DFT results

Within r2SCAN-D4/SMD//B3LYP-D4, the aqueous cleavage of the Ge-Ge bond of GeH2(GeH3)-GeH3 (a cluster model of germanium) by water (helped by ethylenediamine) (3 extra explicit H2O, [etchant] = 1 M, direct route, no adduct) (remark: this method missed its lab check) is found to have a relative Gibbs energy of the pre-reactive complex (25 °C, separated reactants as zero) of 24.3 kJ/mol, a ΔG(INT) relative to isolated reactants (bond cleaved, new group on central atom, T = 25 °C) of 101.0 kJ/mol, a free energy of the hydrogen-transfer transition state TS2 with respect to the isolated reactants at 25 °C of 112.1 kJ/mol and a Gibbs free energy of the product complex relative to the separated reactants at 25 °C of 42.2 kJ/mol. silicon–carbon bond cleavage by HF under aqueous conditions for SiC or SiCO modeled as the cluster Si(OH)$_{3}$-CH$_{2}$SiH$_{3}$ (no further explicit waters, etchant at 1 mol/L, associative path) was studied in LC-ωPBE-D3(BJ)/SMD//B3LYP-D4 (remark: this method missed its lab check), where its relative Gibbs energy of the pre-reactive complex (25 °C, separated reactants as zero) equals 4.3 kJ/mol, its Gibbs free energy difference ΔG at 25 °C of transition state 1 (Si-F formation accompanied by H transfer) with respect to the sum of the isolated reactants equals 99.3 kJ/mol, its ΔG of the adduct intermediate with respect to the separate reactants at 25 °C equals 54.5 kJ/mol, its ΔG(isolated reactants → transition state 2) for Si–C cleavage accompanied by H transfer at 25 °C equals 157.7 kJ/mol and its Gibbs free energy of the product complex relative to the separated reactants at 25 °C equals -95.3 kJ/mol. the aqueous cleavage of the Ti-N bond of Ti(OH)3-NHTi(OH)3 (a cluster model of the oxidised surface of a nitride of Ti) by two HF (reactants plus 3 explicit H2O, preformed etchant complex conc. 1 M, incoming group attaches to the metal first) was studied in LC-ωPBE-D3(BJ)/SMD//B3LYP-D4 (remark: this method missed its lab check; includes the metal's uptake of water; the metal may hold too few waters; forms with a further bridge, which can be much lower, were left out), where its relative Gibbs energy of the pre-reactive complex (25 °C, separated reactants as zero) equals -32.1 kJ/mol, its Gibbs free energy difference ΔG at 25 °C of transition state 1 (Ti-F formation accompanied by H transfer) with respect to the sum of the isolated reactants equals -25.0 kJ/mol, its G(first intermediate) − G(separated reactants) at 25 °C (intermediate with the bond intact and a new non-water group on the metal) equals -69.8 kJ/mol, its Gibbs energy of the Ti–F bond-forming transition state (TS2) at 25 °C measured from the reactants at infinite separation equals -53.5 kJ/mol, its Gibbs free energy of the second intermediate (bond intact, new non-water ligand on the metal) relative to the separated reactants at 25 °C equals -94.0 kJ/mol and its Gibbs free energy of the product complex relative to the separated reactants at 25 °C equals -136.9 kJ/mol. Ga-O bond breaking by OH⁻(aq) in Ga$_{2}$O$_{3}$ modeled as a Ga(OH)F(H$_{2}$O)-OGa(OH)$_{2}$(H$_{2}$O) cluster (hydrolysis reaction, 3 additional explicit waters, etchant concentration 1 mol/L) was studied in PBE0-D3(BJ)/SMD//B3LYP-D4 (remark: this method missed its lab check; includes the metal's uptake of water; the metal may hold too few waters; forms with a further bridge, which can be much lower, were left out), where its relative Gibbs energy of the pre-reactive complex (25 °C, separated reactants as zero) equals -59.0 kJ/mol, its ΔG$_{TS}$ relative to the free reactants for Ga–O bond scission at 25 °C equals -33.4 kJ/mol and its Gibbs free energy of the product complex relative to the separated reactants at 25 °C equals -47.2 kJ/mol.